First-principles data

compound & space group & system & theory & remark & surface energy [J/m2] & experiment \\
\hline
AgCrTe$_{2}$ & P-3m1 & (11-20) slab, 6.3 Å slab & PET-OMat-S (machine-learned potential) & - & 0.5 & - \\
hcp Co & - & (0001) slab, 18.1 Å slab & DFT-PBE & - & 2.1 & Co (β (HCP), P63/mmc): mean surface energy = 2.1 J/m² \\
TiVO$_{4}$ & Cmmm & (010) slab, 13.0 Å slab & DFT-PBEsol & - & 0.4 & - \\
ordered In$_{0.25}$Ga$_{0.25}$Al$_{0.5}$Sb & Cm & (010) slab, 11.0 Å slab & MACE-MPA-0 (machine-learned potential) & - & 0.5 & - \\
TiSi & Cmmm & (100) slab, 9.1 Å slab & SevenNet-l3i5 (machine-learned potential) & - & 1.4 & - \\
RuAl2 & I4/mmm & (100) surface, 6.2 Å film & DFT-PBEsol & - & 2.7 & - \\
ordered W$_{0.5}$Mo$_{0.5}$ & Imma & (001) slab, 4.5 Å slab & DFT-PBEsol & doubtful: it includes the strain energy of another functional's geometry & 3.2 & - \\
Cr$_{3}$Fe$_{4}$ & C2/m & (100) slab, 12.4 Å slab & SevenNet-0 (machine-learned potential) & - & 2.4 & - \\
nickeline (NiAs) & P6$_{3}$/mmc & (11-20) slab, 7.2 Å slab & DFT (LDA) & doubtful: it includes the strain energy of another functional's geometry & 1.3 & - \\
antifluorite Na$_{2}$Se & - & (110) slab, 19.3 Å slab & DFT (r2SCAN) & - & 0.4 & - \\
Li$_{2}$ZnGe & F-43m & (110) slab, 4.3 Å slab & DFT-PBEsol & - & 0.7 & - \\
NbW$_{4}$ & Fmmm & (010) slab, 9.0 Å slab & DFT-PBEsol & - & 3.4 & - \\
LaTeF & P4/nmm & (100) slab, 8.5 Å slab & DFT-PBEsol & - & 0.6 & - \\
YNbPd & I4mm & (110) slab, 4.6 Å slab & DFT-PBEsol & - & 1.3 & - \\
Pb$_{4}$CdSTe$_{4}$ & R3m & (11-20) slab, 8.8 Å slab & SCAN & doubtful: it includes the strain energy of another functional's geometry & 0.2 & - \\
NiFe & R-3m & (10-10) slab, 3.6 Å slab & PET-OMat-S (machine-learned potential) & - & 2.3 & - \\
wurtzite ZnSe & P6$_{3}$mc & (11-20) slab, 8.0 Å slab & PET-MAD-S 1.6 (machine-learned potential) & - & 0.4 & ZnSe (F-43m): surface energy = 0.6 J/m² ((110) face, fracture energy, fracture experiments) \\
GaAl2As3 & Imm2 & (010) surface, 6.0 Å film & PBE+D4 & - & 1.0 & - \\
KBiS$_{2}$ & P4/mmm & (110) slab, 11.8 Å slab & DFT-PBEsol & doubtful: the reference from which the result counts may be unsound & 0.0 & - \\
alpha-quartz SiO$_{2}$ & P3$_{2}$21 & (0001) slab, 12.7 Å slab & DFT (LDA) & doubtful: it includes the strain energy of another functional's geometry & 2.5 & SiO2 (quartz, P3121): mean surface energy = 0.78 J/m² (powder) \\
NiSi & Pmmn & (001) surface, 18.7 Å film & DFT-PBEsol & - & 2.1 & - \\
CrSi2 & P6422 & (0001) surface, 12.7 Å film & DFT-PBEsol & doubtful: it includes the strain energy of another functional's geometry & 2.1 & - \\
MgCdZnO$_{3}$ & P3m1 & (11-20) slab, 10.1 Å slab & DFT-PBE & - & 0.8 & - \\
Sc$_{2}$VN$_{3}$ & P-3m1 & (10-10) slab, 5.2 Å slab & PET-OMat-S (machine-learned potential) & - & 2.1 & - \\
TiNbSi$_{4}$ & F222 & (110) slab, 8.3 Å slab & DFT (LDA) & doubtful: it includes the strain energy of another functional's geometry & 2.7 & - \\
RuSbS & P21/c & (001) surface, 5.7 Å film & PET-OMAD-S (machine-learned potential) & - & 1.0 & - \\
MnP & Pnma & (001) surface, 5.8 Å film & DFT (r2SCAN) & doubtful: it includes the strain energy of another functional's geometry & 2.4 & - \\
CaCl2 & Fm-3m & (110) surface, 7.0 Å film & DFT-PBE & doubtful: it includes the strain energy of another functional's geometry & 0.2 & - \\
beta-Si$_{3}$N$_{4}$ & - & (0001) slab, 7.3 Å slab & DFT-PBEsol & - & 2.9 & Si3N4 (phase not stated): mean surface energy = 1.8 J/m² (clean powder surface) \\
Ti$_{4}$CN & I-4m2 & (100) slab, 6.2 Å slab & DFT-PBE & doubtful: it includes the strain energy of another functional's geometry & 2.0 & - \\
LiMoC2 & R-3m & (11-20) surface, 9.2 Å film & PET-OMat-S (machine-learned potential) & - & 1.0 & - \\
zinc-blende BP & F-43m & (110) surface, 6.4 Å film & DFT-PBEsol & doubtful: it includes the strain energy of another functional's geometry & 2.2 & - \\